Within r²SCAN, CuErSrS3 (No. 63) is found to have a B0 of 62 GPa.

C4H12Cl4FeN (Pma2) was studied in r²SCAN+rVV10, where its principal EFG component Vzz at the N site equals 0.027 ×10²¹ V/m², its nitrogen electric field gradient (EFG) asymmetry parameter equals 0.03, its N quadrupolar coupling magnitude equals 0.013 MHz, its frequency of the uppermost N NQR line equals 0.010 MHz, its principal EFG component Vzz at the Fe site equals 0.97 ×10²¹ V/m² and its iron electric field gradient (EFG) asymmetry parameter equals 0.20.

ZnAgNaF4 (No. 74) was studied in r²SCAN, where its conduction-band density-of-states effective mass equals 0.55 m₀, its electron effective density of states (Nc) at room temperature equals 1e+19 cm⁻³, its energy offset of the second conduction band from the first equals 4.06 eV, its hole effective mass mh* equals 6.6 m₀, its hole DOS effective mass equals 12 m₀ and its effective density of states in the valence band at room temperature equals 1e+21 cm⁻³.

TiNa2RbF6 (No. 58) was studied in r²SCAN+U, where its Rb 4p PDOS per atom integrated over occupied states equals 6.0, its mean energy of the filled rubidium 4p states measured from the valence band edge equals -11.35 eV, its Ti 3d PDOS per atom integrated over occupied states equals 2.0, its mean energy of the filled titanium 3d states measured from the valence band edge equals -3.68 eV, its F 2p PDOS per atom integrated over occupied states equals 5.7 and its mean energy of the filled fluorine 2p states measured from the valence band edge equals -5.62 eV.

Within r²SCAN, CuYSeS (No. 156) is found to have a Pugh's ductility index (B/G) of 2.27, a longitudinal speed of sound of 4.84 km/s, a transverse speed of sound of 2.55 km/s, a Debye sound velocity vD of 2.85 km/s, a θD of 304 K and a κ_min of 0.71 W/m·K.

HgBa2Li3Sb4 (No. 115) was studied in r²SCAN+rVV10, where its mean net atomic charge of Li from Bader analysis equals 0.86 e, its mean net atomic charge of Ba from Bader analysis equals 1.30 e, its mean net atomic charge of Hg from Bader analysis equals -0.34 e and its mean net atomic charge of Sb from Bader analysis equals -1.21 e.

Within r²SCAN, Cu2Pt3Sr (No. 191) is found to have a principal EFG component Vzz at the Sr site of 2.59 ×10²¹ V/m², a strontium electric field gradient (EFG) asymmetry parameter of 0.00, a Sr quadrupolar coupling magnitude of 19.1 MHz, a frequency of the uppermost Sr NQR line of 3.19 MHz, a principal EFG component Vzz at the Cu site of -5.69 ×10²¹ V/m² and a copper electric field gradient (EFG) asymmetry parameter of 0.00.

Within r²SCAN, CaSnP2O8 (No. 147) is found to have a modulus of rigidity (G) of 28.1 GPa, an elastic modulus of 72.9 GPa, a negative ratio of transverse to axial strain of 0.30, a mass per unit volume of 3.96 g cm⁻³, a bulk modulus B of 59.4 GPa and an A^U of 0.31.

Within r²SCAN, Lu4B3C4 (No. 2) is found to have a volume of 12.5 Å3/atom.

Within r²SCAN, BaBiSbO6 (P-31c) is found to have an electron effective mass in the ab plane of 0.48 m₀ and an effective electron mass in the c direction of 0.86 m₀.

Within r²SCAN, InHf2B (No. 166) is found to have a volume of 18.9 Å3/atom.

Within r²SCAN, AlPt4Sc5 (No. 123) is found to have a resistivity–mean free path product along the worst axis of 14.1 ×10⁻¹⁶ Ω m².

Within r²SCAN shifted to the HSE06 gap, Na3Y3B4O12 (No. 186) is found to have a no(589 nm) of 1.63 and a refractive index nc at 589 nm of 1.62.

Fr4IBr3 (No. 65) was studied in r²SCAN+rVV10, where its volume equals 52.4 Å3/atom.

Within r²SCAN+rVV10, La4As3S (No. 65) is found to have a real part of the relative permittivity at 633 nm of 9.5 and an imaginary part of the dielectric function at 633 nm of 5.9.

VTiSr2O6 (No. 12) was studied in r²SCAN+U, where its Néel temperature equals 6.3 K, its magnetic transition temperature from mean-field theory (MFT) equals 10 K and its Curie–Weiss temperature equals -17 K.

In3BiS6 (No. 11) was studied in r²SCAN+rVV10, where its mean net atomic charge of Bi from Bader analysis equals 1.40 e, its mean net atomic charge of In from Bader analysis equals 1.41 e and its mean net atomic charge of S from Bader analysis equals -0.94 e.

Rh6Mn2B (No. 225) was studied in r²SCAN, where its volume equals 13.4 Å3/atom.

Within r²SCAN, VTiC (No. 156) is found to have a 450 nm reflectance of 46 %, a 550 nm reflectance of 51 %, a 633 nm reflectance of 52 % and a 650 nm reflectance of 51 %.

Cu4Zr (No. 87) was studied in r²SCAN, where its real part of the relative permittivity at 633 nm equals -1.8 and its imaginary part of the dielectric function at 633 nm equals 22.

Bi5Sn2In5 (No. 12) was studied in r²SCAN+rVV10, where its interband ε2 at 3 eV equals 11 and its interband ε2 at 5 eV equals 2.5.

Within r²SCAN, ZnPd2Y (No. 194) is found to have an average atomic basin volume of yttrium from Bader analysis of 15.2 Å^3, an average atomic basin volume of palladium from Bader analysis of 21.7 Å^3 and an average atomic basin volume of zinc from Bader analysis of 15.3 Å^3.

Within r²SCAN, CoFeRhS4 (P4122) is found to have a principal EFG component Vzz at the Co site of -3.22 ×10²¹ V/m², a cobalt electric field gradient (EFG) asymmetry parameter of 0.93, a Co quadrupolar coupling magnitude of 32.7 MHz, a frequency of the uppermost Co NQR line of 6.36 MHz, a principal EFG component Vzz at the Fe site of 2.05 ×10²¹ V/m² and an iron electric field gradient (EFG) asymmetry parameter of 0.48.

KPbIF2 (Cmcm) was studied in r²SCAN shifted to the HSE06 gap + SOC, where its long-wavelength refractive index equals 1.95, its electronic part of the relative permittivity (εel) equals 3.79, its n(589 nm) equals 2.03, its long-wavelength Δn equals 0.070, its birefringence at a wavelength of 589 nm equals 0.094 and its Abbe number Vd equals 16.